Compound; System; Method; Remark; Result
In-Ga-Zn oxide (amorphous, 2:1:2 metal atomic ratio); "O atom (bonded to 1 In and 3 Zn; 3.00 Å from the defect) at an O vacancy holding one H (charge -1; as H on metal; the missing O was bonded to 2 In and 2 Zn; nearest metals In at 2.0 Å, Zn at 2.0 Å, In at 2.1 Å, Zn at 2.3 Å and Ga at 3.4 Å)"; r²SCAN; "such values missed their lab check; a learned potential made the glass; it may ionize in a larger cell; metals trap two of the electrons, and in HSE06 such forms are almost never as stable as charge +1"; "¹⁷O quadrupole coupling C_Q (eQV_zz/h) 1.31 MHz; quadrupolar asymmetry parameter η_Q 0.79"
amorphous In-Ga-O with In:Ga = 1:5; O atom (bonded to 3 Ga at 1.83 to 1.93 Å), non-defective cell, melt-quench realization 6; HSE06 on r2SCAN geometries; "such values missed their lab check; a learned potential made the glass"; ¹⁷O quadrupole coupling C_Q (eQV_zz/h) 5.40 MHz
amorphous Ga-Zn-O with Ga:Zn = 2:1; "O atom (bonded to 1 Ga and 3 Zn; 3.17 Å from the defect) at interstitial H (charge -1; as a hydroxyl; nearest metals Zn at 2.3 Å, Ga at 2.5 Å, Ga at 3.1 Å, Zn at 3.4 Å and Ga at 3.4 Å)"; r²SCAN; "such values missed their lab check; a learned potential made the glass; metals trap two of the electrons"; "¹⁷O quadrupole coupling C_Q (eQV_zz/h) 2.57 MHz; quadrupolar asymmetry parameter η_Q 0.56"
amorphous In-Zn-O with In:Zn = 1:5; "O atom (bonded to 1 In and 3 Zn; 2.40 Å from the defect) at an O vacancy (charge +2; the missing O was bonded to 1 In and 2 Zn; nearest metals In at 2.1 Å, Zn at 2.3 Å, Zn at 2.4 Å, Zn at 3.1 Å and Zn at 3.1 Å)"; r²SCAN; "such values missed their lab check; a learned potential made the glass"; "¹⁷O quadrupole coupling C_Q (eQV_zz/h) -3.05 MHz; quadrupolar asymmetry parameter η_Q 0.55"
In-Ga-Zn oxide (amorphous, 2:3:1 metal atomic ratio); "O atom (bonded to 1 In and 2 Ga; 3.39 Å from the defect) at an O vacancy with one H 2.9 Å away (charge -1; as H on metal; the missing O was bonded to 1 In and 2 Ga; the metals nearest to the vacant site are Ga at 1.4 Å, Ga at 1.6 Å, In at 2.2 Å, Ga at 2.8 Å and Ga at 3.5 Å)"; r²SCAN; "such values missed their lab check; a learned potential made the glass; metals trap two of the electrons, and in HSE06 such forms are almost never as stable as charge +1"; "¹⁷O quadrupole coupling C_Q (eQV_zz/h) 5.09 MHz; quadrupolar asymmetry parameter η_Q 0.39"
amorphous In-Zn-O with In:Zn = 1:2; "O atom (bonded to 3 In and 1 Zn; 3.94 Å from the defect) at an O vacancy holding one H (charge +1; as H on metal; the missing O was bonded to 4 Zn; nearest metals Zn at 1.9 Å, Zn at 1.9 Å, Zn at 2.0 Å, Zn at 2.5 Å and Zn at 3.5 Å)"; HSE06 on r2SCAN geometries; "such values missed their lab check; a learned potential made the glass"; ¹⁷O quadrupole coupling C_Q (eQV_zz/h) -1.94 MHz
amorphous In-Ga-O with In:Ga = 1:1; "O atom (bonded to 2 In and 1 Ga; to 3 In and 1 Ga without the defect; 3.72 Å from the defect) at an O vacancy (charge +2; the missing O was bonded to 3 In and 1 Ga; nearest metals In at 2.0 Å, In at 2.1 Å, Ga at 2.3 Å, In at 2.5 Å and Ga at 3.3 Å)"; HSE06 on r2SCAN geometries; "such values missed their lab check; a learned potential made the glass"; ¹⁷O quadrupole coupling C_Q (eQV_zz/h) 6.05 MHz
amorphous In-Ga oxide (In:Ga = 2:1); "O atom (bonded to 2 In and 1 Ga; 3.51 Å from the defect) at an O vacancy (charge +2; the missing O was bonded to 3 In; nearest metals In at 1.8 Å, In at 2.1 Å, In at 2.5 Å, In at 3.3 Å and Ga at 3.3 Å)"; LAK on r2SCAN geometries; "such values missed their lab check; a learned potential made the glass; includes a lasting rearrangement of the glass"; ¹⁷O quadrupole coupling C_Q (eQV_zz/h) 3.86 MHz
amorphous Ga-Zn-O with Ga:Zn = 1:5; "O atom (bonded to 4 Zn; 2.77 Å from the defect) at an O vacancy holding one H (charge +1; as H on metal; the missing O was bonded to 4 Zn; nearest metals Zn at 1.9 Å, Zn at 2.0 Å, Zn at 2.0 Å, Zn at 2.4 Å and Zn at 3.1 Å)"; LAK on r2SCAN geometries; "such values missed their lab check; a learned potential made the glass"; ¹⁷O quadrupole coupling C_Q (eQV_zz/h) -2.60 MHz
amorphous In-Zn-O with In:Zn = 1:3; "O atom (bonded to 1 In and 3 Zn; 2.87 Å from the defect) at an O vacancy holding one H (charge +1; as H on metal; the missing O was bonded to 4 Zn; nearest metals Zn at 1.9 Å, Zn at 2.0 Å, Zn at 2.1 Å, Zn at 2.7 Å and Zn at 3.4 Å)"; HSE06 on r2SCAN geometries; "such values missed their lab check; a learned potential made the glass; the sign means little, as η is near 1"; ¹⁷O quadrupole coupling C_Q (eQV_zz/h) 2.45 MHz
glassy In₂O₃; O atom (bonded to 4 In at 2.10 to 2.54 Å), non-defective cell, melt-quench realization 5; HSE06 on r2SCAN geometries; "such values missed their lab check; a learned potential made the glass"; ¹⁷O quadrupole coupling C_Q (eQV_zz/h) 3.53 MHz
In-Ga-Zn oxide (amorphous, 5:1:6 metal atomic ratio); "O atom (bonded to 3 In and 1 Zn; 2.89 Å from the defect) at interstitial H (charge -1; as H on metal; nearest metals In at 1.9 Å, In at 2.1 Å, Zn at 2.7 Å, Zn at 2.9 Å and In at 3.1 Å)"; LAK on r2SCAN geometries; "such values missed their lab check; a learned potential made the glass; usually not the lowest form at this charge"; ¹⁷O quadrupole coupling C_Q (eQV_zz/h) 1.82 MHz
In-Ga-Zn oxide (amorphous, 1:3:6 metal atomic ratio); "O atom (bonded to 2 Ga and 1 Zn; 2.68 Å from the defect) at an O vacancy holding two H (charge +2; as one H on metal and a hydroxyl; the missing O was bonded to 2 Ga and 1 Zn; nearest metals Ga at 1.8 Å, Ga at 1.9 Å, Zn at 2.6 Å, Zn at 3.2 Å and Ga at 3.4 Å)"; r²SCAN; "such values missed their lab check; a learned potential made the glass"; "¹⁷O quadrupole coupling C_Q (eQV_zz/h) 5.94 MHz; quadrupolar asymmetry parameter η_Q 0.58"
amorphous In-Zn-O with In:Zn = 5:1; "O atom (bonded to 3 In and 1 Zn; 3.71 Å from the defect) at an O vacancy (charge +2; the missing O was bonded to 1 In and 2 Zn; nearest metals Zn at 2.0 Å, Zn at 2.1 Å, In at 2.3 Å, Zn at 3.2 Å and In at 3.6 Å)"; LAK on r2SCAN geometries; "such values missed their lab check; a learned potential made the glass"; ¹⁷O quadrupole coupling C_Q (eQV_zz/h) -2.31 MHz
amorphous Ga-Zn-O with Ga:Zn = 1:2; "O atom (bonded to 2 Ga and 2 Zn; 2.75 Å from the defect) at an O vacancy (charge 0; the missing O was bonded to 1 Ga and 2 Zn; nearest metals Ga at 1.5 Å, Zn at 1.5 Å, Zn at 1.9 Å, Ga at 3.0 Å and Zn at 3.3 Å)"; HSE06 on r2SCAN geometries; "such values missed their lab check; a learned potential made the glass"; ¹⁷O quadrupole coupling C_Q (eQV_zz/h) 2.88 MHz
In-Ga-Zn oxide (amorphous, 4:1:1 metal atomic ratio); "O atom (bonded to 4 In; 2.70 Å from the defect) at an O vacancy (charge 0; the missing O was bonded to 4 In; nearest metals In at 1.8 Å, In at 2.1 Å, In at 2.2 Å, In at 2.8 Å and In at 3.5 Å)"; LAK on r2SCAN geometries; "such values missed their lab check; a learned potential made the glass; includes a lasting rearrangement of the glass"; ¹⁷O quadrupole coupling C_Q (eQV_zz/h) -1.83 MHz
In-Ga-Zn oxide (amorphous, 1:3:2 metal atomic ratio); "O atom (bonded to 2 Ga and 1 Zn; 2.88 Å from the defect) at interstitial H (charge -1; as H on metal; nearest metals Ga at 1.8 Å, In at 2.1 Å, Ga at 2.5 Å, Zn at 2.6 Å and Ga at 2.6 Å)"; LAK on r2SCAN geometries; "such values missed their lab check; a learned potential made the glass; usually not the lowest form at this charge"; ¹⁷O quadrupole coupling C_Q (eQV_zz/h) -4.24 MHz
amorphous In-Ga-Zn oxide (In:Ga:Zn = 10:1:1); "O atom (bonded to 3 In; 1.71 Å from the defect) at interstitial H (charge -1; as a hydroxyl; nearest metals Ga at 2.5 Å, In at 2.7 Å, In at 2.9 Å, In at 2.9 Å and In at 2.9 Å)"; LAK on r2SCAN geometries; "such values missed their lab check; a learned potential made the glass; metals trap two of the electrons, and in HSE06 such forms are almost never as stable as charge +1"; ¹⁷O quadrupole coupling C_Q (eQV_zz/h) -3.72 MHz
amorphous In-Ga-O with In:Ga = 1:2; O atom (bonded to 3 Ga at 1.84 to 1.90 Å), non-defective cell, melt-quench realization 7; r²SCAN; "such values missed their lab check; a learned potential made the glass"; "¹⁷O quadrupole coupling C_Q (eQV_zz/h) 6.14 MHz; quadrupolar asymmetry parameter η_Q 0.27"
In-Ga-Zn oxide (amorphous, 3:2:1 metal atomic ratio); "O atom (bonded to 2 In and 2 Ga; 3.87 Å from the defect) at an O vacancy with one H 2.0 Å away (charge -1; as H on metal; the missing O was bonded to 3 In and 1 Ga; the metals nearest to the vacant site are Ga at 1.8 Å, In at 1.8 Å, In at 2.2 Å, In at 2.4 Å and Ga at 3.8 Å)"; LAK on r2SCAN geometries; "such values missed their lab check; a learned potential made the glass; it may ionize in a larger cell; metals trap two of the electrons, and in HSE06 such forms are almost never as stable as charge +1"; ¹⁷O quadrupole coupling C_Q (eQV_zz/h) 2.43 MHz
amorphous In-Ga oxide (In:Ga = 3:1); "O atom (neighbours In at 2.12 Å (which has 5 O), In at 2.21 Å (5 O), In at 2.21 Å (6 O), In at 2.23 Å (6 O); 2.67 Å from the defect) at an O vacancy (charge 0; the missing O was bonded to 4 In; nearest metals In at 1.8 Å, In at 2.0 Å, In at 2.4 Å, In at 2.6 Å and In at 3.3 Å)"; r²SCAN; "such values missed their lab check; a learned potential made the glass; it may ionize in a larger cell; the sign means little, as η is near 1"; "¹⁷O quadrupole coupling C_Q (eQV_zz/h) 1.26 MHz; quadrupolar asymmetry parameter η_Q 0.93"
In-Ga-Zn oxide (amorphous, 2:1:3 metal atomic ratio); O atom (bonded to 1 In, 1 Ga and 2 Zn at 1.92 to 2.17 Å), non-defective cell, melt-quench realization 6; r²SCAN; "such values missed their lab check; a learned potential made the glass"; "¹⁷O quadrupole coupling C_Q (eQV_zz/h) -2.45 MHz; quadrupolar asymmetry parameter η_Q 0.58"
amorphous In-Zn-O with In:Zn = 2:1; O atom (bonded to 2 In and 2 Zn at 2.00 to 2.16 Å), non-defective cell, melt-quench realization 8; HSE06 on r2SCAN geometries; "such values missed their lab check; a learned potential made the glass"; ¹⁷O quadrupole coupling C_Q (eQV_zz/h) -3.70 MHz
glassy InGaZnO₄; "O atom (bonded to 1 In, 1 Ga and 1 Zn; 3.82 Å from the defect) at an O vacancy holding one H (charge -1; as H on metal; the missing O was bonded to 3 In and 1 Zn; nearest metals In at 2.1 Å, In at 2.1 Å, In at 2.4 Å, Zn at 2.4 Å and Zn at 3.0 Å)"; LAK on r2SCAN geometries; "such values missed their lab check; a learned potential made the glass; it may ionize in a larger cell; metals trap two of the electrons, and in HSE06 such forms are almost never as stable as charge +1"; ¹⁷O quadrupole coupling C_Q (eQV_zz/h) -3.50 MHz
amorphous In-Ga-Zn oxide (In:Ga:Zn = 3:1:1); "O atom (bonded to 1 In and 2 Ga; 3.78 Å from the defect) at interstitial H (charge -1; as a hydroxyl; nearest metals Ga at 2.4 Å, In at 2.5 Å, In at 2.6 Å, Ga at 2.9 Å and In at 3.1 Å)"; HSE06 on r2SCAN geometries; "such values missed their lab check; a learned potential made the glass; it may ionize in a larger cell; metals trap two of the electrons, and in HSE06 such forms are almost never as stable as charge +1; includes a lasting rearrangement of the glass"; ¹⁷O quadrupole coupling C_Q (eQV_zz/h) 5.48 MHz
In-Ga-Zn oxide (amorphous, 1:2:1 metal atomic ratio); "O atom (bonded to 1 In and 2 Ga; 3.29 Å from the defect) at interstitial H (charge +1; as a hydroxyl; nearest metals Ga at 2.5 Å, Zn at 2.5 Å, Zn at 2.6 Å, In at 2.8 Å and Ga at 3.0 Å)"; LAK on r2SCAN geometries; "such values missed their lab check; a learned potential made the glass"; ¹⁷O quadrupole coupling C_Q (eQV_zz/h) 5.24 MHz
In-Ga-Zn oxide (amorphous, 2:1:1 metal atomic ratio); "O atom (bonded to 2 In and 2 Ga; 2.31 Å from the defect) at interstitial H (charge +1; as a hydroxyl; nearest metals In at 2.5 Å, In at 2.5 Å, Ga at 2.5 Å, Ga at 2.5 Å and In at 2.9 Å)"; HSE06 on r2SCAN geometries; "such values missed their lab check; a learned potential made the glass"; ¹⁷O quadrupole coupling C_Q (eQV_zz/h) -3.22 MHz
amorphous In-Zn-O with In:Zn = 1:1; "O atom (bonded to 3 In and 1 Zn; 3.80 Å from the defect) at interstitial H (charge -1; as H on metal; nearest metals In at 1.8 Å, Zn at 2.6 Å, In at 3.1 Å, Zn at 3.1 Å and Zn at 3.1 Å)"; LAK on r2SCAN geometries; "such values missed their lab check; a learned potential made the glass; usually not the lowest form at this charge; the sign means little, as η is near 1"; ¹⁷O quadrupole coupling C_Q (eQV_zz/h) -1.31 MHz
amorphous Ga-Zn-O with Ga:Zn = 1:1; "O atom (bonded to 3 Ga and 1 Zn; to 3 Ga without the defect; 2.64 Å from the defect) at an O vacancy holding two H (charge +2; as one H on metal and a hydroxyl; the missing O was bonded to 2 Ga and 1 Zn; nearest metals Zn at 1.7 Å, Ga at 1.8 Å, Ga at 3.0 Å, Ga at 3.1 Å and Ga at 3.6 Å)"; HSE06 on r2SCAN geometries; "such values missed their lab check; a learned potential made the glass; includes a lasting rearrangement of the glass"; ¹⁷O quadrupole coupling C_Q (eQV_zz/h) 2.95 MHz
amorphous In-Ga-Zn oxide (In:Ga:Zn = 1:4:1); "O atom (bonded to 3 Ga; 2.87 Å from the defect) at an O vacancy (charge +2; the missing O was bonded to 3 Ga; nearest metals Ga at 2.4 Å, Ga at 2.7 Å, Ga at 2.9 Å, Ga at 3.3 Å and Ga at 3.5 Å)"; HSE06 on r2SCAN geometries; "such values missed their lab check; a learned potential made the glass"; ¹⁷O quadrupole coupling C_Q (eQV_zz/h) 4.71 MHz
amorphous In-Ga-Zn oxide (In:Ga:Zn = 1:1:2); "O atom (bonded to 2 Ga and 1 Zn; 3.64 Å from the defect) at an O vacancy (charge +2; the missing O was bonded to 1 Ga and 3 Zn; nearest metals Zn at 1.7 Å, Zn at 2.4 Å, Ga at 2.4 Å, Zn at 3.0 Å and Ga at 3.3 Å)"; r²SCAN; "such values missed their lab check; a learned potential made the glass; includes a lasting rearrangement of the glass"; "¹⁷O quadrupole coupling C_Q (eQV_zz/h) -3.32 MHz; quadrupolar asymmetry parameter η_Q 0.68"
glassy Ga₂O₃; "O atom (bonded to 2 Ga; to 3 Ga without the defect; 2.88 Å from the defect) at an O vacancy holding one H (charge -1; as H on metal; the missing O was bonded to 3 Ga; nearest metals Ga at 1.5 Å, Ga at 1.8 Å, Ga at 2.2 Å, Ga at 3.3 Å and Ga at 3.4 Å)"; r²SCAN; "such values missed their lab check; a learned potential made the glass; metals trap two of the electrons"; "¹⁷O quadrupole coupling C_Q (eQV_zz/h) 5.76 MHz; quadrupolar asymmetry parameter η_Q 0.59"